DFT results

Task: estimate the r²SCAN result for ordered Rb1.5K0.5O (C2/m, no. 12).
Answer: magnetic moment 0.00 μB per atom

Task: estimate the HSE06 result for Y2CS (R-3m, no. 166).
Answer: volume 18.9 Å³ per atom

Task: estimate the HSE06 result for CsInP2S7 (C2, no. 5).
Answer: volume 28.6 Å³ per atom

Task: estimate the r²SCAN result for K3SmSb2O6 (P-3m1, no. 164).
Answer: volume 19.3 Å³ per atom

Q: What does spin-polarised G₀W₀@r²SCAN give for MgMo2O4 (Fd-3m, no. 227) (start: r²SCAN)?
A: The margin from the conduction edge up to the lowest empty d level by G0W0 from r2SCAN is 0.00 eV.

Task: estimate the r²SCAN result for interstitial Cl in Ru2Ge3 (P-4c2).
Answer: volume that one added Cl atom takes up 18.7 Å³ and change of the cell's net moment with one Cl atom added 0.00 μB

Q: What does r²SCAN give for HfTi5N6 (C2/m)?
A: The shear modulus is 189 GPa and the Young's modulus is 464 GPa.

Experimentally, MgCO3 (R-3c) has a density of 3 g/cm³ (magnesite, specific gravity) and a cohesive energy of 2707.7 kJ/mol (298 K).
Task: estimate the r²SCAN result for calcite-type MgCO3.
Answer: density 3.02 g/cm³, energy above competing phases -150 meV/atom and cohesive energy 5.78 eV/atom

Q: What does r²SCAN+rVV10 give for the (10-1) surface of Hg6Si2O7 (C2/m)?
A: The surface energy is 0.62 J/m².

Task: estimate the r²SCAN result for Ru2Ge (210) (Pnma, no. 62).
Answer: surface energy 1.87 J/m²

Q: What does r²SCAN+U give for MgNi4O8 (R-3m, no. 166)?
A: The density is 4.76 g/cm³ and the energy above competing phases is 55 meV/atom.

Q: What does r²SCAN give for MgS (F-43m)?
A: The electrons' distance to the next band at their edge is 4.44 eV, the holes' least distance to the next band, among the states near their edge is 0.00 eV, the hole mass in the lightest direction is 1.58 mₑ, the hole mass in the heaviest direction is 1.58 mₑ, the distance from the holes' edge to the other spin's is 0.00 eV and the holes' distance to the next band at their edge is 0.00 eV.

Task: estimate the r²SCAN+rVV10 result for Hg3Cd8WSe12 (P1, no. 1).
Answer: shear modulus 10 GPa and Young's modulus 28 GPa

Q: What does r²SCAN+U, scaled to measurement give for colquiriite-type LiCaGaF6?
A: The energy of Mn²⁺'s emission from r2SCAN+U is 2.36 eV.

Task: estimate the r²SCAN result for Ba7SrW8O32 (112) (I-4, no. 82).
Answer: surface energy 0.58 J/m²

Task: estimate the r²SCAN result for Chevrel-phase Mo3Se4 (10-11).
Answer: surface energy 0.31 J/m²

Q: What does r²SCAN give for CoAl5 (I4/mcm, no. 140)?
A: The root-mean-square Fermi velocity is 4.10 10⁵ m/s, the plasma frequency along a is 2.86 eV, the plasma frequency along b is 2.86 eV and the plasma frequency along c is 2.14 eV.

Q: What does r²SCAN+rVV10 give for BaAgSF (P4/nmm, no. 129)?
A: The density is 5.95 g/cm³, the energy above competing phases is -51 meV/atom and the cohesive energy is 4.64 eV/atom.

Q: What does r²SCAN give for TcZn15Sn16As24N8 (P1)?
A: The shear modulus is 38 GPa and the Young's modulus is 97 GPa.

Task: estimate the HSE06 result for KInTe2 (I4/mcm, no. 140).
Answer: calculated least direct gap 1.99 eV and calculated band gap with spin-orbit coupling 1.57 eV

Task: estimate the r²SCAN+rVV10 result for BaGe7N10 (Pc, no. 7).
Answer: volume 13.8 Å³ per atom

Q: What does PBEsol give for In8BiAs7 (F-43m)?
A: The mean surface energy of the equilibrium shape is 0.49 J/m², the flatness of the equilibrium shape is 1, the elongation of the equilibrium shape is 1, the sphericity of the equilibrium shape is 0.93 and the formation energy of a 5 nm particle is -0.029 eV per atom.

Task: estimate the r²SCAN result for Sr8Ga16S31 (P1).
Answer: shear modulus 25 GPa and Young's modulus 62 GPa

Q: What does r²SCAN give for Zr4Co7Ga6 (Im-3m)?
A: The largest atomic moment is 1.49 μB, the magnetisation is 0.00 T and the size of the spin polarisation at Fermi level is 0.00 %.